rhombohedral CeSc3Ru3 intermetallic (R3m) | r2SCAN | free-carrier plasma energy without interband screening 3.02 eV | minimum unscreened ħω_p over polarizations 2.79 eV | lowest volume plasmon energy Ep 12.86 eV | fraction of incident sunlight absorbed by an opaque specimen 45 % | fraction of daylight transmitted by a 10-nm-thick film 17 % | width of the hyperbolic region 0.00 eV
tetragonal NiPdPt2 intermetallic (P4/mmm) | r2SCAN | free-carrier plasma energy without interband screening 6.98 eV | minimum unscreened ħω_p over polarizations 6.09 eV | lowest volume plasmon energy Ep 23.30 eV | −ε1/ε2 at 633 nm 0.92 | fraction of incident sunlight absorbed by an opaque specimen 24 % | fraction of daylight transmitted by a 10-nm-thick film 21 %